Computed values

Q: What does r²SCAN+rVV10 give for MoO2Cl2 adsorbed on a full inhibitor layer of tris(dimethylamino)(methyl)silane (bound by SiMe(NMe2)3 + H* → SiC5H15N2* + C2H7N; 1.8 per nm²), less one molecule per cell, on non-crystalline Al2O3 with 7.2 surface OH groups per square nanometer (slab cell with a surface area of 1.11 nm²) (remark: one patch of a glass that a learned potential made; the slab has a lower form)?
A: The d_min(Mo_molecule–O_surface) is 2.19 Å, the d_min(O_molecule–Al_surface) is 1.98 Å, the height of the precursor Mo atom above the topmost heavy atom of the undisturbed layer is -1.8 Å and the net molecular charge in the adsorbed state (Bader partitioning) is -0.22 e.

Q: What does r²SCAN+rVV10 give for MoCl5 adsorbed on a full inhibitor layer of 3-hexyne (bound by hexyne + H* → C6H11*; 2.7 per nm²) on amorphous MoO3 with 4.1 OH per nm² (a model of molybdenum's native oxide) (1.46 nm² cell) (remark: one patch of a glass that a learned potential made)?
A: The d_min(Mo_molecule–O_surface) is 2.06 Å, the height of the precursor Mo atom above the topmost heavy atom of the undisturbed layer is -2.4 Å and the net molecular charge in the adsorbed state (Bader partitioning) is -0.13 e.

Q: What does r²SCAN+rVV10 give for MoO2Cl2 adsorbed on a full inhibitor layer of aniline (bound by aniline + OH* → C6H6N* + H2O; 3.4 per nm²), less one molecule per cell, on amorphous SiO2 with 4.1 OH per nm² (1.45 nm² cell) (remark: one patch of a glass that a learned potential made; the slab has a lower form)?
A: The d_min(Mo_molecule–O_surface) is 2.48 Å, the height of the precursor Mo atom above the topmost heavy atom of the undisturbed layer is -1.8 Å and the net molecular charge in the adsorbed state (Bader partitioning) is -0.08 e.

Task: estimate the r²SCAN+rVV10 result for MoO2Cl2 adsorbed on Si(100)-2×1 fully covered by H–Si–Si–OH dimers with the same orientation along the row (slab cell with a surface area of 1.18 nm²).
Answer: d_min(Mo_molecule–O_surface) 2.26 Å, d_min(O_molecule–H_surface) 1.91 Å, d_min(Cl_molecule–H_surface) 2.51 Å and largest Mo-Cl bond stretch on adsorption 3 %

Q: What does r²SCAN+rVV10 give for bis(acetylacetonato)dioxomolybdenum adsorbed on hydroxylated monoclinic ZrO2(-111), with 4.5 bridging OH per nm² (1.33 nm² cell) (remark: includes a rearrangement of the surface)?
A: The d_min(Mo_molecule–O_surface) is 1.99 Å, the d_min(O_molecule–Zr_surface) is 2.28 Å, the d_min(O_molecule–H_surface) is 1.82 Å and the net molecular charge in the adsorbed state (Bader partitioning) is -0.22 e.

Task: estimate the r²SCAN+rVV10 result for MoO2Br2 adsorbed on non-crystalline Ta2O5 with 4.7 surface OH groups per square nanometer (slab cell with a surface area of 1.27 nm²) (remark: includes a surface proton's move; one patch of a glass that a learned potential made; the slab has a lower form).
Answer: d_min(Mo_molecule–O_surface) 1.91 Å, d_min(O_molecule–H_surface) 1.66 Å, largest Mo-Br bond stretch on adsorption 11 % and net molecular charge in the adsorbed state (Bader partitioning) -0.26 e

Q: What does r²SCAN+rVV10 give for MoOCl4 adsorbed on amorphous Si2N2O with 1.7 NH2, 3.4 OH and 3.4 NH per nm² (1.18 nm² cell) (remark: one patch of a glass that a learned potential made; the slab has a lower form)?
A: The d_min(Mo_molecule–O_surface) is 2.41 Å, the d_min(Cl_molecule–H_surface) is 2.47 Å and the net molecular charge in the adsorbed state (Bader partitioning) is -0.10 e.